DFT results

Task: estimate the SevenNet-0 (machine-learned potential) result for rock-salt niobium monocarbide (Fm3̄m) (under biaxial strain of +1.6% in the (001) plane, other dimensions fixed).
Answer: lowest Γ-point phonon frequency excluding acoustic modes (imaginary reported as negative) 322.6 cm-1

Task: estimate the MACE-MPA-0+D3(BJ) (machine-learned potential) result for Al₂O₆PbTi (Imm2).
Answer: lowest Γ-point phonon frequency excluding acoustic modes (imaginary reported as negative) -194.4 cm-1

Q: What does DFT (PBE) give for GeHfO₇Sc₂ (Cm)?
A: The lowest Γ-point phonon frequency excluding acoustic modes (imaginary reported as negative) is 87.99 cm-1.

Q: What does DFT (PBE) give for HgMg₂SeTe₂ (I4̄m2)?
A: The lowest Γ-point phonon frequency excluding acoustic modes (imaginary reported as negative) is 33.99 cm-1.